{"compound": "lead telluride Pb₈Te", "space_group": "I4/mmm", "method": "DFT (r2SCAN)", "volume per atom [Å3/atom]": 31}
{"compound": "WMo3", "space_group": "R-3m", "method": "DFT (r2SCAN)", "volume per atom [Å3/atom]": 16}
{"compound": "intermetallic La₂Ni₄Al₅", "space_group": "Fmmm", "method": "DFT (r2SCAN)", "volume per atom [Å3/atom]": 17}
{"compound": "Rb2PbZrSe4", "space_group": "P2/m", "method": "r2SCAN+rVV10", "volume per atom [Å3/atom]": 30}
{"compound": "Rb2IBr", "space_group": "R-3m", "method": "r2SCAN+rVV10", "volume per atom [Å3/atom]": 44}
{"compound": "potassium mercury scandium fluoride KHgScF₆", "space_group": "P3̄1c", "method": "DFT (r2SCAN)", "volume per atom [Å3/atom]": 18}
{"compound": "Sr8Al7", "space_group": "P213", "method": "DFT (r2SCAN)", "volume per atom [Å3/atom]": 35}
{"compound": "Rb3TmY2O6", "space_group": "C2/m", "method": "DFT (r2SCAN)", "volume per atom [Å3/atom]": 17}